Simulation summary

molybdenite (MoS2) (P63/mmc, #194), Ru in an interstitial position by G₀W₀@r2SCAN + r2SCAN+rVV10 relaxation energies (remark: a lower state may be missing; less sure for a partly filled d or f shell; not converged with the cell's size; not checked against measurements) → transition level ε(2+/0) measured from the VBM 0.33 eV, transition level ε(0/1-) measured from the VBM 0.85 eV
extra Se atom on the surface of free-standing puckered monolayer SnSe by r2SCAN+rVV10+SOC (remark: such values missed their lab check) → transition level ε(2+/0) measured from the VBM -0.30 eV, transition level ε(2+/0) measured down from the CBM 1.60 eV, vacuum-referenced (+2/0) charge transition level -4.95 eV, transition level ε(0/2-) measured from the VBM 0.93 eV, transition level ε(0/2-) measured down from the CBM 0.37 eV, vacuum-referenced (0/-2) charge transition level -3.71 eV
2H-WSe2 (P63/mmc, #194), Cr at the W position by HSE06 (remark: less sure for a partly filled d or f shell; this method missed its lab check) → transition level ε(0/1-) measured from the VBM 0.96 eV, transition level ε(0/1-) measured down from the CBM 0.55 eV
ScAl7N8 (Cm), interstitial Zn, an ordered alloy by HSE06 (remark: a lower state may be missing; not converged with the cell's size; a charge may not be stable; the host's gap may be too narrow; this method missed its lab check) → transition level ε(0/1-) measured from the VBM 5.14 eV, transition level ε(0/1-) measured down from the CBM 0.23 eV
GaN, H in an interstitial position adjacent to Ca at the Ga position, spin-polarized, total moment 1 μB at charge state +1 and 0 μB at charge state 0 by HSE06 → transition level ε(1+/0) measured from the VBM 0.04 eV, transition level ε(1+/0) measured down from the CBM 3.17 eV
Nb on Zr's site in free-standing monolayer ZrNCl (β) by r2SCAN+rVV10+SOC (remark: a shallow level, mostly set by the cell's size; depends on the cell's size; such values missed their lab check) → transition level ε(1+/0) measured from the VBM 1.82 eV, transition level ε(1+/0) measured down from the CBM 0.37 eV, vacuum-referenced (+1/0) charge transition level -5.13 eV
alpha-quartz GeO2 (P3121, #152), H in an interstitial position adjacent to F at the O position, most favourable atomic arrangement for each defect charge by r2SCAN (remark: the pair may not be bound; not checked against measurements) → transition level ε(2+/0) measured from the VBM 2.53 eV, ∂(ε(+2/0) − E_VBM)/∂P 54 meV/GPa, pressure derivative of the (+2/0) level depth below the conduction-band minimum -12 meV/GPa
cubic Y2O3, C at the Y position, at the 24d position, 6 × O at ⟨d⟩ = 2.28 Å by G₀W₀@r2SCAN + r2SCAN relaxation energies (remark: the host's gap may be too narrow; not converged with the cell's size; not checked against measurements) → transition level ε(1+/1-) measured from the VBM 3.83 eV